Simulation summary

| Formula | Symmetry | System | Theory | Surface energy [J/m²] |
|---|---|---|---|---|
| Cs4PtO4 | C2/m | (010) surface, 6.6 Å film | DFT (PBEsol) | 0.36 |